Simulation summary

crystal  case  method  remark  result
Ga vacancy decorated with 3 H near the a-SiO2/a-InGaZnO4 heterointerface  2.6 Å into the amorphous InGaZnO4 from interface 1  HSE  one site in one model; includes a wider rearrangement of the stack; this method missed its lab check  transition level above valence band of amorphous InGaZnO4 (+2/0) 1.02 eV
Mg on Ga's site with added H near the interface of amorphous Al2O3 on amorphous InGaZnO4  2.3 Å into the amorphous InGaZnO4 from interface 1  HISS  one site in one model; a metastable level in HSE06; includes a wider rearrangement of the stack; involves a charge at which the stack's own anions bond to each other; the same calculation in HSE06 missed its lab check  transition level above valence band of amorphous InGaZnO4 (+2/+1) 2.48 eV
Zn_Hf near the a-HfO2/a-InGaZnO4 interface  2.6 Å into the amorphous HfO2 from interface 2, at a site bonded to 6 O  r²SCAN  one site in one model; a metastable level in HSE06; the glass itself may hold the carrier; the same calculation in HSE06 missed its lab check  transition level above valence band of amorphous InGaZnO4 (-1/-2) 0.70 eV